DFT results

- CoTaSe₂ in P2₁/c: HSE06 theoretical minimum vertical gap between the valence and conduction bands 0.25 eV
- C6H6CuIN2O in P21/c: HSE06 theoretical minimum vertical gap between the valence and conduction bands 1.88 eV, theoretical E_g (with SOC) 1.58 eV, theoretical minimum direct band gap with spin-orbit coupling 1.80 eV
- Ac₂O₂(CN₂) in P-3m1: HSE06 theoretical minimum vertical gap between the valence and conduction bands 4.69 eV, theoretical E_g (with SOC) 4.50 eV, theoretical minimum direct band gap with spin-orbit coupling 4.58 eV
- Na2TmSbTe4 in P2/m: HSE06 (remark: 4f levels left out) theoretical minimum vertical gap between the valence and conduction bands 1.68 eV, theoretical E_g (with SOC) 1.33 eV, theoretical minimum direct band gap with spin-orbit coupling 1.50 eV
- LiGaPaCl₆ in P-31c: r2SCAN+rVV10 theoretical minimum vertical gap between the valence and conduction bands 1.29 eV, theoretical E_g (with SOC) 1.02 eV
- C₁₁H₁₆Ag₄I₄N₄ in P2/c: HSE06 theoretical minimum vertical gap between the valence and conduction bands 3.56 eV, theoretical E_g (with SOC) 3.39 eV, theoretical minimum direct band gap with spin-orbit coupling 3.39 eV
- LiSrSb in Pnma: GW (G0W0@r2SCAN) theoretical minimum vertical gap between the valence and conduction bands 1.62 eV, QP renormalization factor Z_VBM 0.77, renormalisation factor Z at the conduction-band minimum 0.78, theoretical E_g (with SOC) 1.47 eV, theoretical minimum direct band gap with spin-orbit coupling 1.47 eV
- CsLaPdO₃ in C2/m: HSE06 theoretical minimum vertical gap between the valence and conduction bands 2.53 eV, theoretical E_g (with SOC) 2.12 eV
- Cd4Te3Se in R3m: GW (G0W0@r2SCAN) theoretical minimum vertical gap between the valence and conduction bands 1.39 eV, QP renormalization factor Z_VBM 0.77, renormalisation factor Z at the conduction-band minimum 0.80, theoretical E_g (with SOC) 1.13 eV, theoretical minimum direct band gap with spin-orbit coupling 1.13 eV
- GdZr₂F₁₁ in Ibam: r²SCAN theoretical minimum vertical gap between the valence and conduction bands 6.46 eV
- NbIrS₄ in Pmn2₁: HSE06 theoretical minimum vertical gap between the valence and conduction bands 0.92 eV, theoretical E_g (with SOC) 0.85 eV, theoretical minimum direct band gap with spin-orbit coupling 0.90 eV
- C₁₆H₁₀N₄ in P-1: r2SCAN+rVV10 theoretical minimum vertical gap between the valence and conduction bands 1.93 eV
- NaCaMn₂(HPO₄)₂(PO₄) in C2/c: HSE06 theoretical minimum vertical gap between the valence and conduction bands 5.35 eV
- RbSrAsCl₆ in P312: HSE06 theoretical minimum vertical gap between the valence and conduction bands 4.56 eV, theoretical E_g (with SOC) 4.39 eV
- C₁₈H₉BO₃ in C2/c: HSE06 theoretical minimum vertical gap between the valence and conduction bands 3.50 eV, theoretical E_g (with SOC) 3.45 eV
- GaGeSe in R-3m: HSE06 theoretical minimum vertical gap between the valence and conduction bands 1.02 eV, theoretical E_g (with SOC) 0.98 eV
- CuCoP₂O₇ in P1: GW (G0W0@r2SCAN) theoretical minimum vertical gap between the valence and conduction bands 2.32 eV, theoretical E_g (with SOC) 2.28 eV, QP renormalization factor Z_VBM 0.64, renormalisation factor Z at the conduction-band minimum 0.63
- LiTiCoSn in F-43m: HSE06 theoretical minimum vertical gap between the valence and conduction bands 2.00 eV, theoretical E_g (with SOC) 1.51 eV, theoretical minimum direct band gap with spin-orbit coupling 1.96 eV
- Na₂Ti₄O₉ (sodium tetratitanate) in C2/m: HSE06 theoretical minimum vertical gap between the valence and conduction bands 4.80 eV, theoretical E_g (with SOC) 4.79 eV
- NiCoGeO4 in P4122: r2SCAN+U theoretical minimum vertical gap between the valence and conduction bands 2.57 eV
- RhPS in Pca2₁: HSE06 theoretical minimum vertical gap between the valence and conduction bands 2.52 eV, theoretical E_g (with SOC) 2.16 eV
- LiScPtGe in F-43m: HSE06 theoretical minimum vertical gap between the valence and conduction bands 1.63 eV, theoretical E_g (with SOC) 1.33 eV, theoretical minimum direct band gap with spin-orbit coupling 1.57 eV
- Cs₃NaNp₃S₈ in R-3m: HSE06 theoretical minimum vertical gap between the valence and conduction bands 2.23 eV
- KPb₂LaSe₄ in P2/m: r2SCAN+rVV10 theoretical minimum vertical gap between the valence and conduction bands 1.60 eV, theoretical E_g (with SOC) 1.09 eV